Relaxed structures from a DFT study of N on O's site near the interface of amorphous Al2O3 on amorphous In3GaZn2O8

They can include metastable forms and reference structures, such as a clean host or a free molecule. Learned potentials proposed many of the starting structures, and made any amorphous part.

A periodic cell (Al104Ga20In60NO315Zn40, charge +4, net moment 1 μB), relaxed in HSE06:
540
Lattice="11 11 0 -11 11 0 0 0 26.1985" pbc="T T T"
O 0.331 10.031 0.198
O 0.318 21.097 0.195
O -3.452 9.494 0.258
O 7.529 9.451 0.26
In -2.699 14.525 0.397
In -2.81 3.495 0.463
O -5.488 7.236 0.582
O 5.55 7.165 0.643
In 2.595 3.781 0.668
In 2.606 14.749 0.656
Zn 6.879 11.195 0.803
Zn -4.062 11.256 0.811
Zn 3.57 11.34 0.773
Zn -7.405 11.382 0.755
Ga -5.242 5.374 1.02
O -1.746 16.192 1.016
O -1.719 5.103 1.07
In 3.48 7.47 1.086
O 1.323 7.69 1.135
In -1.604 9.078 1.061
O 6.016 14.135 1.107
Ga -5.241 16.285 1.065
In 3.444 18.495 1.058
O 1.302 18.731 1.097
In -1.618 20.114 1.104
O -4.991 14.223 1.192
O 3.883 5.233 1.439
In 0.124 5.989 1.395
O 3.901 16.228 1.402
In 0.124 17.009 1.396
Zn 0.052 2.442 1.593
Zn 0.09 13.394 1.603
O -7.734 9.71 1.721
O 3.287 9.661 1.741
O -1.784 13.248 1.714
O -1.808 2.286 1.804
Zn 1.346 9.689 1.945
Zn -9.668 9.755 1.912
O 3.332 13.024 1.922
O -7.685 13.057 1.95
O 1.079 14.96 2.25
O 1.067 4.001 2.271
O -1.477 7.473 2.393
O -5.141 11.154 2.447
O -1.516 18.492 2.39
O 5.879 11.118 2.476
O -2.107 10.48 2.586
O -10.144 11.832 2.6
O 0.893 11.775 2.568
O -4.397 5.667 2.713
O 8.897 10.505 2.66
Zn -2.517 16.734 2.719
Zn -2.45 5.706 2.753
In 5.407 13.131 2.792
In -5.645 13.154 2.806
O -4.464 16.671 2.787
O -7.056 7.288 3.098
O 3.942 7.291 3.153
Zn 4.185 5.247 3.42
Zn 4.134 16.139 3.391
In -6.691 9.459 3.52
Ga -0.639 11.077 3.505
Ga -8.652 12.537 3.482
Ga 2.382 12.511 3.473
Zn -2.101 13.697 3.539
In 4.33 9.467 3.561
Ga 10.367 11.107 3.575
O 0.616 17.492 3.571
O 0.272 20.439 3.587
Zn -2.025 2.689 3.661
O 0.603 6.494 3.68
O 0.293 9.431 3.657
O -3.832 12.958 3.971
O 7.232 12.962 3.964
O -1.532 15.487 4
Ga -0.753 7.748 4.106
O -4.819 8.94 4.135
In -3.717 10.703 4.134
Ga -0.746 18.721 4.086
O -1.416 4.482 4.157
O 6.185 8.953 4.25
In 7.328 10.715 4.216
O 4.779 14.503 4.197
In 0.725 4.446 4.348
Zn 2.356 7.148 4.306
O -7.491 11.338 4.31
O 3.545 11.326 4.306
O -6.27 14.554 4.253
In 0.687 15.425 4.279
Zn 2.374 18.086 4.261
In -4.534 6.909 4.477
In 6.487 6.925 4.6
O -0.946 12.467 4.622
O -0.851 1.463 4.782
O 2.697 16.252 4.796
O 1.812 2.607 4.906
O 2.657 5.305 4.853
O 1.795 13.561 4.873
O -2.433 7.117 4.969
O -2.405 18.149 4.986
O -7.971 8.688 5.214
O 3.017 8.707 5.267
Zn 1.285 20.471 5.253
Zn 1.248 9.481 5.405
O -2.157 10.174 5.565
O -4.081 4.898 5.674
O 8.86 10.208 5.73
In 6.409 13.805 5.666
In -4.63 13.863 5.651
O -4.096 15.974 5.679
O -0.142 8.107 5.908
O -0.066 19.078 5.853
O -4.66 11.434 6.023
Zn -6.65 11.45 6.046
O 6.382 11.521 6.005
In -1.992 15.941 6.031
In 3.33 3.877 6.075
In -2.036 5.023 6.109
O -5.758 6.936 6.135
Zn 4.353 11.477 6.061
In 3.173 14.826 6.144
O 5.219 6.922 6.288
O 0.156 15.797 6.263
In -1.825 12.021 6.491
Zn 1.17 12.599 6.52
Zn 1.317 1.594 6.562
O 4.563 13.352 6.599
O 0.148 4.772 6.692
O -9.944 10.673 6.688
In 9.428 11.976 6.716
O -6.417 13.333 6.651
O -2.654 2.907 6.816
In -2.142 8.45 6.786
O -2.843 13.923 6.766
In -2.075 19.365 6.833
O 1.263 10.669 6.873
Zn 0.393 17.532 7.001
Zn 0.398 6.67 7.123
In -7.035 8.203 7.078
In 3.99 8.276 7.149
Zn -5.163 5.462 7.209
Zn -5.027 16.484 7.323
O -1.668 6.514 7.616
O 4.437 10.287 7.65
O -0.384 12.938 7.558
O -1.631 17.348 7.59
O 2.215 3.015 7.659
O -6.767 10.276 7.697
O 2.147 13.815 7.751
O 1.851 18.739 7.821
O 1.863 7.813 7.896
O 4.176 15.675 7.949
O -0.039 1.728 8.036
O 7.203 8.733 7.952
O -3.807 8.816 7.974
In 6.57 10.774 7.974
Ga 0.877 20.384 7.993
O 4.261 4.747 8.091
In -4.606 10.794 8.067
Ga 1.022 9.54 8.263
O -2.666 11.561 8.409
In 0.42 3.706 8.613
O 8.431 11.643 8.554
O -0.803 19.937 8.58
In 4.028 13.543 8.671
In -6.95 13.649 8.699
O -0.74 9.235 8.829
In 7.734 13.846 8.841
O -4.181 4.86 8.851
O 5.966 12.724 8.948
In -3.13 13.769 8.862
O -4.111 15.801 8.945
O -6.479 7.545 9.005
O -5.067 12.752 9.021
In 0.414 14.028 9.096
Zn -2.484 5.767 9.196
Zn -2.268 16.576 9.248
O 4.545 8.104 9.305
O -9.378 10.019 9.54
O -1.491 4.078 9.623
Zn -10.094 11.871 9.642
O -1.482 14.849 9.716
Zn 2.213 18.372 9.691
Zn 2.309 7.622 9.846
In -4.547 8.104 9.773
In 6.726 8.151 9.9
O 1.954 9.685 9.859
In 4.139 10.129 9.881
In -7.349 10.372 9.853
In 4.713 16.394 9.868
In 4.936 5.296 10.019
O 3.467 12.046 10.01
O -8.127 12.4 10.034
O -5.215 10.094 10.126
In -1.576 11.131 10.11
O 6.504 10.223 10.265
Ga -0.869 19.157 10.282
O -2.535 7.293 10.412
Ga -0.866 8.124 10.356
O 0.032 12.32 10.35
O 1.737 14.928 10.402
O -2.432 18.141 10.418
O 1.409 3.818 10.532
O 0.517 6.959 10.59
In 8.635 11.168 10.589
O 0.524 18.052 10.65
Zn 1.711 11.507 10.707
O -6.469 14.377 10.747
O 4.513 14.439 10.656
O -2.921 12.739 10.84
O -0.549 1.427 10.859
O 7.793 13.109 10.948
O 3.246 6.358 11.004
Zn 5.789 12.939 10.991
Zn -4.938 12.967 10.984
O 3.131 17.357 11.014
O -5.014 6.5 11.149
O 6.091 6.527 11.184
O -1.322 20.544 11.426
Ga 2.848 2.852 11.457
O -1.17 9.577 11.524
In -1.748 3.413 11.614
Ga 2.915 14.064 11.597
O -7.35 9.451 11.768
In 1.481 5.51 11.852
In 1.301 16.461 11.889
O 3.795 9.587 12.011
In -1.71 13.943 11.961
Zn -3.242 6.594 12.198
In 4.57 7.541 12.249
Zn -5.414 10.284 12.215
Zn -2.979 17.422 12.239
In -6.581 7.452 12.252
O 2.18 12.53 12.314
O -9.414 11.409 12.539
O -0.136 15.008 12.546
Ga -0.046 1.258 12.617
O -5.261 12.095 12.576
O -4.867 8.558 12.734
O 5.43 12.255 12.738
O -2.972 15.544 12.736
O -2.792 4.762 12.785
O 6.262 8.603 12.775
N -8.378 12.305 12.849
O 2.686 4.097 12.866
Zn 5.553 10.379 12.875
O 2.874 15.342 12.897
O -0.347 2.997 13.192
Ga -1.12 9.065 13.308
O 9.647 11.29 13.343
O -0.895 12.388 13.346
Ga -1.152 20.308 13.375
O -2.396 7.737 13.54
O -2.234 18.727 13.513
O 0.325 5.662 13.635
In 2.444 9.415 13.602
In -8.472 9.597 13.556
Ga 0.923 12.542 13.625
O 0.58 8.382 13.654
O -7.608 11.755 13.681
O 3.366 7.46 13.864
O 0.709 16.875 13.934
O 0.592 19.762 13.929
O -7.633 7.64 13.954
Zn 3.969 4.246 14.198
O -5.312 14.564 14.165
O 5.756 14.89 14.228
Ga -4.952 12.658 14.282
Ga 5.988 13.046 14.265
Al -3.579 15.076 14.323
Al -0.03 15.318 14.274
Al -3.423 4.249 14.391
Zn 3.901 15.445 14.416
Al -0.209 4.214 14.469
O 1.413 10.981 14.506
O 7.801 13.422 14.525
In 7.175 8.521 14.646
In -3.975 8.654 14.581
O -3.207 13.338 14.562
Al 0.611 7.002 14.76
O 6.38 10.466 14.753
O -4.518 10.634 14.792
O 0.979 13.963 14.799
O -1.59 9.939 14.886
Al 0.699 18.26 14.934
O 9.242 9.783 15.175
In 9.047 11.898 15.299
In -1.734 12.072 15.295
O -1.697 4.486 15.412
O -3.785 5.735 15.425
O -1.439 15.468 15.36
O -3.756 16.529 15.416
O -8.031 9.428 15.631
O 4.053 5.586 15.745
Al 3.582 7.525 15.714
O 3.022 9.288 15.654
Al -7.416 7.677 15.794
O -9.496 11.919 15.765
O 0.875 4.099 15.861
O 1.897 6.673 15.88
O -0.773 7.226 15.86
O 5.574 7.574 15.903
O 4.019 16.83 15.877
O -5.411 7.736 15.953
O 5.26 12.581 15.963
O -0.763 18.203 15.951
O -5.62 12.521 16.103
Al -2.112 17.031 16.095
Al -2.234 6.242 16.201
Al 1.85 10.514 16.22
O 1.905 17.929 16.155
O 3.049 3.249 16.332
Al -1.213 8.937 16.316
O 3.034 14.575 16.3
Al 2.411 5 16.397
Al 5.716 5.761 16.402
Al -5.299 5.884 16.404
Al -9.181 10.412 16.433
Al 6.076 11.035 16.365
O -0.7 2.157 16.527
Al 1.261 2.442 16.493
Al -4.696 11.078 16.472
Al -1.272 19.799 16.514
Al 1.27 13.671 16.575
O 8.063 8.093 16.707
O -2.868 8.18 16.655
Al 2.364 16.255 16.698
O 2.108 12.136 16.84
O -0.545 13.082 16.754
O 0.292 9.734 16.888
O -2.998 11.298 16.936
O 7.746 11.364 16.896
Al 4.507 13.857 16.988
O 0.296 20.636 17.042
Al -6.416 13.767 17.051
O 0.7 15.384 17.053
Al -1.549 3.573 17.183
O 5.659 15.206 17.23
Al -1.21 14.684 17.256
O -5.319 15.132 17.3
O 5.438 9.738 17.375
O -5.456 9.829 17.422
Al -4.489 8.247 17.518
Al 6.454 8.152 17.49
O -2.206 5.218 17.714
O 3.707 7.637 17.728
O -2.145 16.233 17.686
O -7.266 7.896 17.841
O -2.948 13.913 17.775
O 7.906 13.902 17.871
O -4.497 6.414 18.014
O -4.508 17.343 17.999
O -8.324 10.575 18.065
Al -3.763 15.443 18.147
Al -3.885 4.497 18.19
O 2.22 5.209 18.17
O 2.564 10.223 18.152
Al 3.997 9.282 18.276
Al -6.91 9.514 18.341
O 1.392 2.418 18.406
Al 7.805 12.235 18.402
Al -3.034 12.291 18.394
O 4.182 13.025 18.478
O 2.542 16.4 18.45
Al 0.806 9.641 18.62
O -6.864 13.009 18.59
Al 2.515 12.113 18.689
O 1.455 13.612 18.731
Al 2.539 6.855 18.789
Al 0.702 20.63 18.775
O -0.695 3.524 18.935
Al -8.434 12.152 19.028
Al 1.086 15.431 19.044
Al 2.685 18.045 18.98
O 1.237 7.981 19.058
O -4.537 11.674 19.149
O -0.764 14.56 19.12
Al 1.023 4.363 19.192
O 6.752 8.509 19.229
O -0.886 9.154 19.233
O 6.378 11.585 19.174
O -4.235 8.559 19.268
O 9.288 11.905 19.341
O 1.318 19.099 19.264
O -0.943 20.131 19.319
Al -0.163 1.833 19.397
O -1.659 11.972 19.433
O 0.005 5.774 19.479
O -10.187 11.232 19.544
O 0.798 11.241 19.487
Al -0.101 12.915 19.479
O 0.041 16.833 19.465
Al -3.859 6.848 19.745
Al -3.839 17.788 19.7
Al -1.657 5.097 19.827
O -3.59 4.764 19.915
Al -0.404 7.495 19.879
O -3.541 15.754 19.897
Al -1.583 16.066 19.887
O -2.133 6.857 19.97
Al 5.002 12.551 20.004
O -2.128 17.834 20.043
Al -0.414 18.463 19.975
O 4.429 9.32 20.072
O -6.533 9.466 20.122
Al -5.897 12.571 20.059
Al -4.652 10.038 20.305
Al 6.276 9.962 20.258
Al -1.537 10.411 20.256
Al 9.376 10.401 20.31
O 3.347 6.687 20.357
O 3.267 11.88 20.4
O -7.708 11.94 20.62
O 3.429 17.842 20.568
O 1.871 4.21 20.798
O -5.104 6.42 20.935
O 5.864 6.399 20.859
O 1.83 15.356 20.88
O 5.861 13.825 21.002
O -5.092 13.868 21.011
O 0.459 1.986 21.102
O 7.865 10.217 21.057
O -3.046 10.253 21.051
Al 4.716 7.743 21.182
O 0.47 12.927 21.221
Al -6.188 7.806 21.327
Al -4.884 15.667 21.33
Al 3.745 10.478 21.445
Al 0.965 11.207 21.396
O -5.426 11.403 21.405
O 5.473 11.352 21.367
Al 6.074 15.641 21.372
O -1.259 4.642 21.515
O 2.046 9.791 21.517
O -9.028 9.865 21.549
Al -10.095 11.277 21.541
Al 2.908 5.483 21.555
O 0.054 7.484 21.589
Al -7.268 10.429 21.596
O -1.182 15.675 21.596
Al 2.915 16.539 21.642
O -0.58 10.433 21.699
O 0.047 18.505 21.678
O 10.334 10.516 21.758
O 6.032 8.793 21.894
O -4.858 8.857 21.938
Al 1.336 3.099 22.1
Al 1.366 14.126 22.058
O 4.338 4.634 22.172
O 4.309 15.587 22.238
Al 6.467 12.636 22.334
Al -0.019 5.778 22.424
Al 1.623 8.134 22.353
Al -4.495 12.725 22.352
Al 1.615 19.231 22.388
O 3.54 8.095 22.528
Al 0.069 16.783 22.504
O -7.394 8.452 22.554
Al -3.47 9.642 22.648
Al 7.402 9.554 22.629
O 1.764 6.231 22.657
O -2.836 13.334 22.707
O 8.128 13.288 22.689
O -3.842 15.883 22.836
O 1.849 17.397 22.762
O -3.882 4.857 22.861
Al -2.222 4.147 22.95
O 2.726 13.401 23.004
Al -2.187 15.141 22.964
O -8.243 13.592 23.056
O 0.475 4.034 23.262
O 3.903 10.845 23.274
O -7.046 11.016 23.332
O 0.643 15.09 23.307
O 8.836 8.862 23.423
O -2.047 8.954 23.446
Al -0.548 10.035 23.398
O 0.979 11.395 23.407
O -9.955 11.663 23.358
Al -0.743 20.949 23.411
O 6.899 11.044 23.515
Al 4.106 14.378 23.522
O -4.003 11.138 23.564
Al -6.841 14.536 23.555
O -1.308 5.911 23.663
O 5.538 13.356 23.7
O -5.43 13.461 23.714
O -1.232 16.887 23.75
O 0.703 8.782 23.835
O 0.672 19.937 23.848
Al 2.603 11.833 23.855
Al -8.333 12.028 23.897
O -6.028 6.546 23.994
Al -4.505 5.82 24.237
O 4.917 6.319 24.173
Al 4.083 7.813 24.177
Al -6.901 8.004 24.19
Al 5.328 10.735 24.326
Al -2.435 12.56 24.272
Al 8.589 12.612 24.275
Al -4.494 16.732 24.258
Al -1.804 7.418 24.368
Al -5.608 10.879 24.365
Al -1.835 18.362 24.41
O 9.808 11.325 24.504
O -1.719 3.39 24.6
O -1.182 11.336 24.561
O -1.641 14.375 24.594
O -3.499 7.186 24.808
O 5.335 9.021 24.765
O -5.658 9.174 24.812
Al 0.031 3.817 24.942
Al 0.097 14.826 24.945
O -3.514 18.091 24.852
Al 0.507 0.603 25.295
O 2.77 8 25.322
O -6.992 14.424 25.339
O 3.995 14.359 25.306
O 2.753 19.101 25.3
Al 0.506 11.581 25.357
O 2.322 11.581 25.533
O -8.686 11.663 25.542
O -4.413 4.726 25.627
Al 0.975 8.38 25.601
O 7.451 12.765 25.638
Al 5.645 13.496 25.588
Al -5.299 13.641 25.616
O -4.407 15.584 25.6
Al 0.95 19.458 25.601
O -3.535 12.815 25.661
O -0.807 18.833 25.748
O 0.351 2.298 25.834
O -0.781 7.742 25.765
Al 6.499 8.198 25.828
Al -4.495 8.272 25.801
O 5.159 11.69 25.82
O 0.451 13.306 25.841
O 1.01 4.897 25.935
O -5.817 11.819 25.855
O 1.033 15.922 25.964
